First-principles data

formula, symmetry, system, functional, result
Cs3RbPt2Cl12, "P-4m2, no. 115", "[001], [100] shear strain component = +6.75%", DFT (r2SCAN), ε(0) 5
MnFeCo2, Imm2, "+2.4% biaxial strain in the (001) plane, other dimensions held", DFT-PBEsol, total magnetic moment per atom 2.3 μ_B/atom
ordered Si0.5Ge0.5, "P63/mmc, no. 194", -, DFT-PBEsol, mass per unit volume 4.714 g/cm³; average distance from each atom to its closest neighbor 2.610 Å; a-axis length 3.759 Å; cell length c 5.799 Å; min. NN distance for Si 2.610 Å
ZrW3TiC5, R3m, -1.2% biaxial strain in the (0001) plane, DFT-PBEsol, "electronic DOS in a window of about ±0.2 eV centered on the Fermi energy 0.444 states/eV per atom; average in-plane normal stress (+ tensile, − compressive) -5.720 GPa"
SmSI-type HfNCl, -, -, MACE-MPA-0+D3(BJ) (machine-learned potential), lowest q = 0 optical phonon frequency ν_opt (minus sign if imaginary) 101.0 1/cm
Pb2ZrTiO6, Pmm2, -, DFT-PBE, a-axis length 4.035 Å; b 7.987 Å; cell length c 4.450 Å; mass per unit volume 7.521 g/cm³; average distance from each atom to its closest neighbor 2.044 Å
HfGe2TiO8, "C2/m, no. 12", -, DFT-PBEsol, mass per unit volume 6.639 g/cm³; average distance from each atom to its closest neighbor 1.926 Å; a-axis length 9.161 Å; b 5.939 Å; cell length c 4.594 Å; β angle of the conventional unit cell 90.86 deg
ZnCdW2O6, "R3, no. 146", pressurized to 10 GPa, SCAN, electronic DOS in a window of about ±0.2 eV centered on the Fermi energy 0.432 states/eV per atom
LaScAl2O6, R32, -, DFT-PBEsol, effective mass of electrons 2.07 m_e
Ti2TaVS8, "Cmm2, no. 35", +1.5% biaxial strain parallel to (100), DFT-PBEsol, total magnetic moment per atom 0.1 μ_B/atom
Ti2NbTa2C5, "R3m, no. 160", -1% axial strain in the [1-100] direction, PET-OMat-S (machine-learned potential), volume 11 Å³ per atom
Ga5Al3P4As4, "R3m, no. 160", +1% biaxial strain parallel to (10-10), DFT-PBEsol, strain along the (10-10) plane normal -0.610 %